DFT results

According to ωB97M-V/C-PCM//B3LYP-D4 with no outer waters and a literature proton hydration energy, the acid dissociation [Fe(C6H4O2)(H2O)4]⁺ ⇌ [Fe(C6H4O2)(OH)(H2O)3] + H⁺ in water (ligand, in any protonation state: catecholate) (remark: the same calculation in ωB97M-V/SMD missed its lab check; a ligand is largely a radical, so the oxidation state is only formal) has a pKa at 25 °C of 8.5.
At the PBE0-D3(BJ)/SMD//B3LYP-D4 with no outer waters and a literature proton hydration energy level, the acid ionization [MoOF4(HF)](aq) ⇌ H⁺(aq) + [MoOF5]⁻(aq) (remark: the same calculation in ωB97M-V/SMD missed its lab check; the method's mean absolute error on like measurements is 4.1 log units) shows a pKa at 25 °C of -10.8.